## SiH<sub>3</sub>SiH<sub>2</sub>/NiSi(111) adsorption system (Ni/Si-terminated, precovered with 2.6 Si atoms nm⁻²), 1.16 nm² cell
rev-vdW-DF2 results
nearest-neighbor distance from adsorbate Si to surface Si: 2.36 Å
length of the longest Si-H bond within the adsorbed species: 1.50 Å
Si-Si bond length of the adsorbed species: 2.35 Å

## SiCl2SiCl3 adsorbed on Si-terminated tetragonal WSi2(112)
rev-vdW-DF2 results
remark: some starts fell apart, so it may be short-lived
nearest-neighbor distance from adsorbate Si to surface Si: 2.34 Å
length of the longest Cl-Si bond within the adsorbed species: 2.08 Å
Si-Si bond length of the adsorbed species: 2.35 Å

## SiBr<sub>2</sub>CH<sub>3</sub> on tetragonal MoSi<sub>2</sub>(112) with Si termination
rev-vdW-DF2 results
remark: some starts fell apart, so it may be short-lived
nearest-neighbor distance from adsorbate Si to surface Si: 2.34 Å
intramolecular C–H bond length of the adsorbed species: 1.10 Å
intramolecular C–Si bond length of the adsorbed species: 1.87 Å
intramolecular Si–Br bond length of the adsorbed species: 2.26 Å

## SiH3SiH2 adsorbed on Si-terminated C54-TiSi2(111) precovered with 3.7 N(CH3)2 per nm², 1.36 nm² cell
rev-vdW-DF2 results
nearest-neighbor distance from adsorbate Si to surface Si: 2.33 Å
nearest-neighbour Si_ads–Ti_surf distance: 2.79 Å
nearest-neighbour H_ads–Ti_surf distance: 1.98 Å
length of the longest Si-H bond within the adsorbed species: 1.60 Å
Si-Si bond length of the adsorbed species: 2.35 Å